## amorphous SiO₂ with 4.1 OH/nm², reaction C6H12BO3* + H* → C6H13BO3 at a full inhibitor layer of pinacolborane (bound by HBpin + H* → BC6H12O2* + H2; 2.8 per nm²), 1.45 nm² cell
ωB97M-V//r²SCAN+rVV10 results
remark: r2SCAN+rVV10 missed its lab check on layers' densities and losses; one patch of a glass that a learned potential made; the reference surface relaxed to a lower form; the slab has a lower form
activation barrier: 1.81 eV
ΔEr (products adsorbed on the surface): 1.48 eV
reaction energy to the separated products: 2.26 eV
E_des of the gaseous product: 0.78 eV